Computed values

We ran vdW-DF-cx on tetragonal Y2RuAl (P4/mmm) and found that its cell volume per atom is 21.2 Å³ per atom. We ran AM05 on rhombohedral KLuTe2 (R-3m) and found that its cell volume per atom is 33.5 Å³ per atom. We ran SevenNet-0 (machine-learned potential) on rhombohedral Be2Zn3SSe4 (R3m) (under 4 GPa) and found that its cell volume per atom is 19.4 Å³ per atom. We ran r2SCAN+rVV10 on monoclinic ZrS3 (P21/m) and found that its cell volume per atom is 20.9 Å³ per atom. When cubic TiTaNbIr (F-43m) (-0.5% equibiaxial strain in (001)) is calculated with WC, the cell volume per atom is 15.8 Å³ per atom. When monoclinic Te2AsPSe (C2/m) is calculated with PET-OMAD-S+D3(BJ) (machine-learned potential), the cell volume per atom is 23.1 Å³ per atom. When monoclinic GeSi3O8 (C2/m) is calculated with r2SCAN, the cell volume per atom is 8.2 Å³ per atom. When RaPtBr6 (R-3m) is calculated with r2SCAN, the cell volume per atom is 32.2 Å³ per atom. We ran MACE-MPA-0 (machine-learned potential) on trigonal In3As2 (P-3m1) (remark: doubtful: it relaxed to a cell whose proportions differ from the given one's by over 8%) and found that its cell volume per atom is 28.7 Å³ per atom. When rhombohedral KNaBa2Br6 (R3) (+1.5% equibiaxial strain in (0001)) is calculated with r2SCAN+SOC, the cell volume per atom is 39.8 Å³ per atom. We ran SCAN+rVV10 on MgHfAu2 (Fm-3m) and found that its cell volume per atom is 17.6 Å³ per atom. We ran r2SCAN+D3(BJ) on monoclinic LuBrI2 (P21/m) (+1.5% equibiaxial strain in (010)) and found that its cell volume per atom is 37.8 Å³ per atom.